DFT results

Compound; Symmetry; System; Functional; Remark; Result
ZrGa2-type Al2Ti; -; with the a axis shorter than b; RPBE + Boltzmann transport; the same calculation in r2SCAN missed its lab check; "phonon-limited electron mean free path at 295 K along the a axis, calculated as ρλ divided by the phonon-limited resistivity 9.96 nm; phonon-limited electron mean free path at 295 K along the b axis, calculated as ρλ divided by the phonon-limited resistivity 9.99 nm; c-axis electron mean free path at 295 K, ρλ/ρ_ph 9.59 nm; current-weighted electron mean free path along the a axis at 295 K 10.7 nm; current-weighted average electronic mean free path in the b direction at 295 K 10.7 nm; λ_e along c (current-weighted, T = 295 K) 10.4 nm"
tetragonal Cu1 In1 Pt2; P4/mmm; -; r2SCAN+SOC + Boltzmann transport; the same calculation in r2SCAN missed its lab check; "phonon-limited electron mean free path at 295 K along the a axis, calculated as ρλ divided by the phonon-limited resistivity 18.9 nm; c-axis electron mean free path at 295 K, ρλ/ρ_ph 19.9 nm; current-weighted electron mean free path along the a axis at 295 K 20.1 nm; λ_e along c (current-weighted, T = 295 K) 21.2 nm"
epsilon-NiIn; P6/mmm; -; PBEsol + Boltzmann transport; the same calculation in r2SCAN missed its lab check; "phonon-limited electron mean free path at 295 K along the a axis, calculated as ρλ divided by the phonon-limited resistivity 13.1 nm; c-axis electron mean free path at 295 K, ρλ/ρ_ph 17.7 nm; current-weighted electron mean free path along the a axis at 295 K 16.0 nm; λ_e along c (current-weighted, T = 295 K) 19.0 nm"
epsilon1-tricopper germanide; -; with the a axis shorter than b; r2SCAN + Boltzmann transport; this method missed its lab check; "phonon-limited electron mean free path at 295 K along the a axis, calculated as ρλ divided by the phonon-limited resistivity 14.0 nm; phonon-limited electron mean free path at 295 K along the b axis, calculated as ρλ divided by the phonon-limited resistivity 12.3 nm; c-axis electron mean free path at 295 K, ρλ/ρ_ph 12.0 nm; current-weighted electron mean free path along the a axis at 295 K 14.6 nm; current-weighted average electronic mean free path in the b direction at 295 K 12.8 nm; λ_e along c (current-weighted, T = 295 K) 12.6 nm"